Calculated properties

NdSF(001) (P4/nmm)/CsPbBr3(010) (Pnma) interface by r²SCAN+rVV10 with HSE06 band edges (remark: 4f levels left out) → valence band lineup (NdSF measured from CsPbBr3) -0.860 eV, conduction band lineup (NdSF measured from CsPbBr3) -0.473 eV
SiO2(01-11) (P3221)/AlInAs2(100) (P-4m2) [zincblende (110)] interface by r²SCAN+rVV10 with HSE06 band edges → valence band lineup (SiO2 measured from AlInAs2) -3.55 eV, conduction band lineup (SiO2 measured from AlInAs2) 2.91 eV
Li3TaO4(001) (C2/c)/AuI(001) (P42/ncm) interface by r²SCAN+rVV10 with HSE06 band edges → valence band lineup (Li3TaO4 measured from AuI) -2.37 eV, conduction band lineup (Li3TaO4 measured from AuI) 1.69 eV
GaP(110) (F-43m)/MoS2(0001) (R3m) interface by r²SCAN+rVV10 with HSE06 band edges → valence band lineup (GaP measured from MoS2) -0.145 eV, conduction band lineup (GaP measured from MoS2) 0.657 eV